Calculated properties

We ran DFT (PBEsol) on AuCu (100) (space group Pmmn, orthorhombic) (d_slab = 4.2 Å) and found that its surface energy is 1.49 J/m2.
We ran DFT (PBEsol) on TiTaGe2Si2 (110) (space group F222, orthorhombic) (d_slab = 6.3 Å) and found that its surface energy is 1.92 J/m2.
We ran r²SCAN+SOC on the (11-20) surface of CdHgS2 (space group R3m) (4.2 Å film) (remark: doubtful: it includes the strain energy of another functional's geometry) and found that its surface energy is 0.28 J/m2.
When the (11-20) surface of L11 PtPd (space group R-3m) (8.2 Å film) is calculated with EAM (force field), the surface energy is 2.20 J/m2.
In the lab, GaAs (F-43m) shows a surface energy of 0.76 J/m² (single crystal, (110) face, double cantilever beam). We ran PBE+D3(BJ) on wurtzite gallium arsenide (10-10) (space group P6_3mc, hexagonal) (d_slab = 13.8 Å) (remark: doubtful: it includes the strain energy of another functional's geometry) and found that its surface energy is 0.73 J/m2.
When PtIr (11-20) (space group R-3m, rhombohedral) (d_slab = 5.5 Å) is calculated with DFT (PBE) (remark: doubtful: it includes the strain energy of another functional's geometry), the surface energy is 2.38 J/m2.
We ran PET-OMat-S (machine-learned potential) on NiAs-type titanium arsenide (11-20) (d_slab = 7.2 Å) and found that its surface energy is 1.23 J/m2.
We ran PBE+D3 on InBPSb (11-20) (space group P3m1, trigonal) (d_slab = 3.9 Å) (remark: doubtful: it includes the strain energy of another functional's geometry) and found that its surface energy is 0.58 J/m2.
When FeB-type titanium monosilicide (100) (d_slab = 13.1 Å) is calculated with BLYP (remark: doubtful: it includes the strain energy of another functional's geometry), the surface energy is 1.79 J/m2.
We ran PET-MAD-S 1.6+D3(BJ) (machine-learned potential) on CdZn4SSe4 (100) (space group Imm2, orthorhombic) (d_slab = 4.0 Å) and found that its surface energy is 0.49 J/m2.
We ran r2SCAN meta-GGA on L21 LuAu2In (110) (d_slab = 9.8 Å) (remark: doubtful: it includes the strain energy of another functional's geometry) and found that its surface energy is 1.04 J/m2.
We ran r2SCAN meta-GGA on W2MoGeSi5 (010) (space group Cm, monoclinic) (d_slab = 9.1 Å) and found that its surface energy is 2.27 J/m2.
We ran MACE-MPA-0 (machine-learned potential) on CoPtCu (11-20) (space group P3m1, trigonal) (d_slab = 5.3 Å) and found that its surface energy is 1.79 J/m2.
We ran r2SCAN meta-GGA on Ti2GeSi3 (100) (space group C2, monoclinic) (d_slab = 6.3 Å) (remark: doubtful: it includes the strain energy of another functional's geometry) and found that its surface energy is 1.83 J/m2.
When Cu2As (001) (space group P4/nmm, tetragonal) (d_slab = 11.9 Å) is calculated with DFT-LDA (remark: doubtful: it includes the strain energy of another functional's geometry), the surface energy is 0.99 J/m2.
When NiAg2Al5 (110) (space group Pmm2, orthorhombic) (d_slab = 9.3 Å) is calculated with DFT (PBEsol), the surface energy is 0.79 J/m2.